formula, symmetry, case, theory, result
AgSb3, R-3m, -, r²SCAN+rVV10, formation enthalpy 0.11 eV per atom
tetragonal scandium magnesium iridium antimonide Sc2MgIr2Sb2, "P-4m2, no. 115", (113) slab, r²SCAN, surface formation energy 1.08 J m⁻²
pyrochlore gadolinium stannate, -, -, r²SCAN, density 7.67 g/cm3; energy relative to competing phases -91 meV/atom; energy of cohesion 5.93 eV per atom
WMoTe2Se2, P-6m2, carriers: holes, "full matrix elements in PBEsol, on HSE06's bands", hole mobility calculated with full matrix elements 150 cm² V⁻¹ s⁻¹
tetragonal Ba2InO3F, "P4/nmm, no. 129", -, "HSE06, with r²SCAN's spin-orbit correction", calculated band gap energy Eg of the photodiode material 3.62 eV
orthorhombic rhenium technetium boride ReTcB4, "Pmma, no. 51", (001) slab, r²SCAN, E_vac − EF 4.50 eV
antiperovskite Lu3InN, Pm-3m, -, r²SCAN, bulk resistivity at room temperature 22.9 μΩ·cm
cubic hafnium iridium hydride HfIr3H, "Pm-3m, no. 221", -, r²SCAN, formation enthalpy -0.64 eV per atom